Computed values

Na3SrNiGe (P4/nmm) by GGA-PBEsol → magnetization M 0.00 Bohr magnetons per atom
TlC2O2 (C2/m) by r²SCAN → volume per atom 19.8 Å³/atom